{"formula": "PtSSe", "sg": "C2/m", "case": "sheet, 1 layer", "xc": "HSE06+D3", "calculated smallest direct gap [eV]": 2.360}